{"formula": "ZnSnO₃ glass", "case": "reaction Sn-O + HF → Sn-F + H-O of one molecule with one Sn-O bond, one representative site: d(Sn–O) = 2.08 Å, attacked Sn neighbors 6 O, leaving O neighbors 2 Zn + 2 Sn, ∠Sn–O–X = 100°, 102°, 129° from this bond", "xc": "PBE0-D3(BJ) on r2SCAN+rVV10 geometries", "remark": "the same calculation in r2SCAN+rVV10 missed its lab check on reaction energies; a learned potential made the glass; other bonds change too; the search is unsure in glasses with a metal; the molecule falls apart with no barrier; the attacked bond doesn't fully break; includes a lasting rearrangement of the glass", "net reaction energy E_rxn (reference: molecule in vacuum and empty glass matrix, negative values favorable) [eV]": 0.00}
{"formula": "CH₂OH* dissociation to CH₂* + OH* on NiAl(100)-Al", "xc": "optB88-vdW//rev-vdW-DF2", "remark": "not checked against measurements", "reaction energy with each species adsorbed separately [eV]": -1.94}
{"formula": "hydroxyl-covered α-Al₂O₃(0001) surface bearing 15.3 bridging OH groups nm⁻²", "case": "reaction O-H* + O-TaCl4* → (O)2TaCl3* + HCl (later ligand exchange; following O-H* + TaCl5 → O-TaCl4* + HCl; the grafted Ta is bonded to one O and two OH of the surface), A = 1.37 nm² per surface cell", "xc": "rev-vdW-DF2//r2SCAN+rVV10", "remark": "not checked against measurements", "energy of reaction to the separated products [eV]": 0.69, "reaction energy to the separated products at the best site found [eV]": 0.49, "E_rxn, adsorbed final state, no desorption [eV]": 0.29, "desorption energy E_des (gaseous product) [eV]": 0.40}
{"formula": "CH₃CH₂OH(ads) → CH₃CHOH(ads) + H(ads) on Ru(0001) at a PF₃ precoverage of 2.9 nm⁻²", "case": "in-plane cell area 1.02 nm²", "xc": "rev-vdW-DF2", "remark": "not checked against measurements", "reaction energy with each species adsorbed separately [eV]": -0.10}
{"formula": "SiHCl₃* → SiHCl₂* + Cl* on CoSi(100) (Co/Si-terminated) with 3.2 nm⁻² of preadsorbed N,N'-dimethylacetamidinate", "case": "1.56 nm² cell, Me-amd: N,N'-dimethylacetamidinate", "xc": "RPBE//rev-vdW-DF2", "remark": "not checked against measurements; the layer rearranges into a lower form than its reference; the layer has a lower arrangement that the search missed", "reaction energy with each species adsorbed separately [eV]": 1.10}
{"formula": "the reaction N2* → 2 N* on Al/Cu-terminated η2-CuAl(001) (axes b < c < a)", "xc": "r2SCAN+rVV10//rev-vdW-DF2", "remark": "not checked against measurements", "reaction energy with each species adsorbed separately [eV]": -0.88}
{"formula": "cyclo[CH(SiI)CHCHCHCH]* → (Cp)* + SiI* over ZrSi₂(021) with Si termination, indexed with c < a < b", "xc": "RPBE//rev-vdW-DF2", "remark": "not checked against measurements", "reaction energy with each species adsorbed separately [eV]": -0.70}
{"formula": "Ni(111) with 1.2×10¹⁴ cm⁻² I adsorbed on the terrace", "case": "etch step *NiI + *I → NiI2(g) (the Ni is an adatom, and takes I from the terrace), surface area of 0.83 nm² per cell", "xc": "RPBE//r2SCAN+rVV10", "remark": "not checked against measurements", "energy of reaction to the adsorbed products, desorption energy not included [eV]": -0.27}
{"formula": "the reaction CH3CHCH2N(CH3)CH3* → CH3N(CH3)CH2CHCH2* + H* on Ni/Si-terminated NiSi(010) (axes b < a < c)", "xc": "r2SCAN+rVV10//rev-vdW-DF2", "remark": "not checked against measurements", "reaction energy with each species adsorbed separately [eV]": -0.54}
{"formula": "splitting of chemisorbed Al(CH₃)F₂ into adsorbed Al(CH₃)F and a fluorine adatom on Al-terminated Ni₂Al₃(101̄1)", "xc": "rev-vdW-DF2", "remark": "this method puts whole depositions too far uphill", "reaction energy with each species adsorbed separately [eV]": 0.42}
{"formula": "elementary step HCOOH* → CHOH* + O* on Cl-covered Ir(111) with 7.8 preadsorbed Cl atoms per nm²", "case": "in-plane cell area 1.03 nm²", "xc": "r2SCAN+rVV10//rev-vdW-DF2", "remark": "not checked against measurements; the layer rearranges into a higher form than its reference, and a lower one may exist; the search may have missed a lower arrangement of the layer", "reaction energy with each species adsorbed separately [eV]": 0.60}
{"formula": "La₂Si₂O₇ glass", "case": "reaction La-O + HBr → La-Br + H-O of one molecule with one La-O bond, one typical site with d(La–O) = 2.46 Å, CN(attacked La) = 6 O, CN(leaving O) = 1 Si + 2 La, angles at O = 120° and 132° to this bond", "xc": "r2SCAN+rVV10", "remark": "this method missed its lab check on reaction energies; a learned potential made the glass; other bonds change too; the search is unsure in glasses with a metal; the molecule falls apart with no barrier; includes a lasting rearrangement of the glass", "net reaction energy E_rxn (reference: molecule in vacuum and empty glass matrix, negative values favorable) [eV]": 0.02}
{"formula": "step AlH₃Br* + ZrBr₃* → ZrHBr₃* + AlH₂Br* on ZrAl₃(110) (D0_23 structure, Al-terminated)", "xc": "optB88-vdW//rev-vdW-DF2", "remark": "this method puts whole depositions too far uphill", "reaction energy with each species adsorbed separately [eV]": -0.81}
{"formula": "adsorbed CHCC → adsorbed CCC + adsorbed H on θ-CuAl₂(101) with Al/Cu termination", "xc": "RPBE//rev-vdW-DF2", "remark": "not checked against measurements; the surface itself rearranges", "reaction energy with each species adsorbed separately [eV]": 0.70}
{"formula": "*C₂H₄ → *CH₂CH + *H on the Hf/N-terminated HfN(100) facet", "xc": "RPBE//rev-vdW-DF2", "remark": "not checked against measurements", "reaction energy with each species adsorbed separately [eV]": 0.34}
{"formula": "surface reaction ZnF(ads) → Zn(ads) + F(ads) on Pt(111)", "xc": "r2SCAN+rVV10//rev-vdW-DF2", "remark": "this method puts whole depositions too far uphill", "reaction energy with each species adsorbed separately [eV]": 1.20}
{"formula": "surface reaction N₂O_ads → N₂_ads + O_ads on Rh(111) with 9.9 × 10¹⁴ cm⁻² of preadsorbed O", "case": "in-plane cell area 1.01 nm²", "xc": "optB88-vdW//rev-vdW-DF2", "remark": "not checked against measurements; the layer rearranges into a higher form than its reference, and a lower one may exist; the search may have missed a lower arrangement of the layer", "reaction energy with each species adsorbed separately [eV]": -1.24}
{"formula": "hydroxylated monoclinic HfO2(-111), with 2.3 terminal OH and 2.3 bridging OH per nm²", "case": "reaction O-H* + O-Hf(OtBu)3* → (O)2Hf(OtBu)2* + tBuOH (later ligand exchange; following O-H* + Hf(OtBu)4 → O-Hf(OtBu)3* + tBuOH; the grafted Hf is bonded to two O of the surface), 1.31 nm² cell", "xc": "r2SCAN+rVV10", "remark": "not checked against measurements; may be largely strain", "E_rxn, adsorbed final state, no desorption [eV]": 1.25}
{"formula": "Nb₂O₅ glass", "case": "reaction Nb-O + H2S → Nb-SH + H-O of one molecule with one Nb-O bond, representative scissile bond of 2.01 Å, attacked Nb center 5-fold coordinated by O, departing O 2-fold by Nb with a bond angle of 141°", "xc": "r2SCAN on r2SCAN+rVV10 geometries", "remark": "the same calculation in r2SCAN+rVV10 missed its lab check on reaction energies; a learned potential made the glass; the search is unsure in glasses with a metal; the attacked bond doesn't fully break", "net reaction energy E_rxn (reference: molecule in vacuum and empty glass matrix, negative values favorable) [eV]": 1.21}
{"formula": "CH₂CHCH₂* → CH₂CHCH* + H* step on Ni-terminated δ-Ni₂Si(100), indexed with b < a < c, at an Si precoverage of 11.5 nm⁻²", "case": "in-plane cell area 1.05 nm²", "xc": "rev-vdW-DF2", "remark": "not checked against measurements; the surface itself rearranges; the layer rearranges into a higher form than its reference, and a lower one may exist", "reaction energy with each species adsorbed separately [eV]": 0.26}
{"formula": "the reaction Si2H6* → SiH3SiH2* + H* on Si-terminated PtSi(011) (axes b < a < c) precovered with 3.8 CH3 per nm²", "case": "1.58 nm² cell", "xc": "rev-vdW-DF2", "remark": "not checked against measurements", "reaction energy with each species adsorbed separately [eV]": -1.28}
{"formula": "Ti(0001) with 3.4×10¹⁴ cm⁻² F adsorbed on the terrace", "case": "etch step *TiF + *F → TiF2(g) (the Ti is an adatom, and takes F from the terrace), surface area of 1.19 nm² per cell", "xc": "r2SCAN+rVV10", "remark": "not checked against measurements; r2SCAN+rVV10's magnetism here may be an artefact", "energy of reaction to the adsorbed products, desorption energy not included [eV]": 0.25, "reaction energy to the adsorbed product in its lowest form found [eV]": 0.14}
{"formula": "bare 4H-SiC(11-20)", "case": "etch step CH2F2(g) → CH2 (on 1 Si) + 2 F (each on 1 Si) (CH2F2 breaking its C-F bond), 1.07 nm² cell", "xc": "rev-vdW-DF2//r2SCAN+rVV10", "remark": "not checked against measurements; its electronic state is in doubt", "ΔE from the separated reactants to the product [eV]": -2.94}
{"formula": "hydrogen-terminated silicon (110) with one Si-H bond per top-layer atom", "case": "etch step (*Si)(*SiH)SiI2 + HI(g) → (*Si)SiI3 + *SiH2 (HI breaking the Si-Si chain bond; once the site has reacted with 1 HI), simulation cell of 1.25 nm²", "xc": "RPBE//r2SCAN+rVV10", "remark": "not checked against measurements; other bonds change too", "reaction energy ΔEr (product relative to isolated reactants) [eV]": -2.03}
{"formula": "the reaction CHC* → C2* + H* on Si/Ti-terminated C54-TiSi2(131) (axes a < b < c)", "xc": "rev-vdW-DF2", "remark": "not checked against measurements", "reaction energy with each species adsorbed separately [eV]": 0.15}
{"formula": "Si₄O₅N₂ glass", "case": "reaction Si-N + H2 → Si-H + H-N of one molecule with one Si-N bond, single site selected for low ETS, d(Si–N) = 1.8 Å, attacked Si bonded to 3 N + 1 O, leaving N to 3 Si, ∠Si–N–Si = 88° and 129° from this bond", "xc": "r2SCAN+rVV10", "remark": "this method missed its lab check on reaction energies; a learned potential made the glass", "net reaction energy E_rxn (reference: molecule in vacuum and empty glass matrix, negative values favorable) [eV]": -0.07}
{"formula": "H₂* + I* → HI* + H* at the Mo/Si-terminated (110) facet of tetragonal MoSi₂", "xc": "r2SCAN+rVV10//rev-vdW-DF2", "remark": "not checked against measurements", "reaction energy with each species adsorbed separately [eV]": 1.43}
{"formula": "MgSiO₃ glass", "case": "reaction Si-O + HCl → Si-Cl + H-O of one molecule with one Si-O bond, at a representative 1.6 Å Si–O bond, with the attacked Si coordinated by 4 O, and the leaving O by 1 Si and 2 Mg at 103° and 137° to that bond", "xc": "r2SCAN+rVV10", "remark": "this method missed its lab check on reaction energies; a learned potential made the glass; other bonds change too; the search is unsure in glasses with a metal; the molecule splits at another bond first; counted from a lower form of the glass", "net reaction energy E_rxn (reference: molecule in vacuum and empty glass matrix, negative values favorable) [eV]": 0.33}
{"formula": "Ge(111)-2×2 adatom surface, otherwise clean", "case": "reaction Cl* + H* → HCl(g) (recombinative desorption) at an adatom and the nearest rest atom (Ge-Cl and Sn-H), A = 1.66 nm² per surface cell", "xc": "HSE06-D3(BJ)//r2SCAN+rVV10", "remark": "not checked against measurements", "energy of reaction to the separated products [eV]": 1.09, "E_rxn, adsorbed final state, no desorption [eV]": 0.81, "desorption energy E_des (gaseous product) [eV]": 0.28}
{"formula": "InGaZnO₄ glass", "case": "reaction In-O + HF → In-F + H-O of one molecule with one In-O bond, at one 2.12 Å bond chosen for a low-lying TS, where the attacked In has 6 O neighbors and the leaving O has 1 Zn and 2 In, at 116° and 138° to the bond", "xc": "PBE0-D3(BJ) on r2SCAN+rVV10 geometries", "remark": "the same calculation in r2SCAN+rVV10 missed its lab check on reaction energies; a learned potential made the glass; other bonds change too; the search is unsure in glasses with a metal; the molecule falls apart with no barrier; the attacked bond doesn't fully break", "net reaction energy E_rxn (reference: molecule in vacuum and empty glass matrix, negative values favorable) [eV]": -0.86}
{"formula": "α-quartz SiO₂(0001) slab terminated with 9.7 fluorine atoms per nm²", "case": "etch step (*O)SiF3 + *Si-F → *O-*Si + SiF4(g) (SiF4 leaving, with a neighbour's F; once the site has reacted with 1 HF), simulation cell of 1.44 nm²", "xc": "HSE06-D3(BJ)//r2SCAN+rVV10 with a ωB97M-V cluster correction", "remark": "r2SCAN+rVV10 missed its lab check on desorption", "reaction energy for infinitely separated products [eV]": 2.67}
{"formula": "the reaction SiH3Cl* → SiH3* + Cl* on Si-terminated HfSi(210) (axes b < c < a)", "xc": "rev-vdW-DF2", "remark": "not checked against measurements", "reaction energy with each species adsorbed separately [eV]": -0.42}